First-principles data

Task: estimate the r2SCAN+U result for the V<sub>O</sub><sup>×</sup> defect in double perovskite La<sub>2</sub>MgTiO<sub>6</sub> (O-rich).
Answer: formation enthalpy 6.7 eV

Q: What does r²SCAN give for Mn<sub>2</sub>FeRh<sub>4</sub>Sb (I4/mmm, No. 139)?
A: The bulk modulus K is 186 GPa.

Task: estimate the the RPA on parting layers (on PBEsol's orbitals, with r2SCAN+rVV10's spacing and relaxation) result for W2Re3O2N8H5 (Cm).
Answer: exfoliation energy in the random phase approximation 63.7 meV/Å²

Task: estimate the r²SCAN result for baryte (BaSO<sub>4</sub>).
Answer: magnetic moment 0.0 μB/atom